formula & symmetry & theory & result \\
\hline
SnAg₃Sb & P2₁/m, monoclinic & DFT-r2SCAN & unscreened Drude plasma energy 5.62 eV; minimum unscreened ħω_p over polarizations 5.12 eV; first (lowest) plasmon energy 10.94 eV; plasmonic figure of merit −ε′/ε″ at 633 nm 0.90; solar-weighted absorptance of an optically thick sample 26 %; luminous transmittance of a 10 nm thick film 23 % \\
OsBe4Si & F-43m & DFT-r2SCAN & position of the reflectivity dip 520 nm; dip reflectivity R_dip 41 % \\